Computed values

[r²SCAN] ordered Sc0.125Al0.875N (Cm), point defect Ag_Sc, chemically ordered alloy: closest silver–nitrogen distance, charge state +2 = 2.08 Å, displacement of Ag from the lattice site in charge state +2 = 0.02 Å, closest silver–nitrogen distance, charge state +1 = 2.11 Å, displacement of Ag from the lattice site in charge state +1 = 0.05 Å, closest silver–nitrogen distance, charge state -1 = 2.12 Å, displacement of Ag from the lattice site in charge state -1 = 0.13 Å
[HSE] wurtzite AlN (P63mc), Ag on Al's site: closest silver–nitrogen distance, charge state -2 = 2.22 Å, displacement of Ag from the lattice site in charge state -2 = 0.11 Å
[r²SCAN] beta-silicon nitride (P63/m), point defect Ag_Si: closest silver–nitrogen distance, charge state +1 = 1.95 Å, displacement of Ag from the lattice site in charge state +1 = 0.37 Å, closest silver–nitrogen distance, charge state -2 = 2.05 Å, displacement of Ag from the lattice site in charge state -2 = 0.10 Å, closest silver–nitrogen distance, charge state -3 = 2.07 Å, displacement of Ag from the lattice site in charge state -3 = 0.34 Å
[r²SCAN] InAl7N8 (Cm), Ag on Al's site, an ordered alloy, on the 2a site with 4 N neighbours at a mean 1.91 Å: closest silver–nitrogen distance, charge state -1 = 2.16 Å, displacement of Ag from the lattice site in charge state -1 = 0.03 Å, closest silver–nitrogen distance, charge state -2 = 2.27 Å, displacement of Ag from the lattice site in charge state -2 = 0.13 Å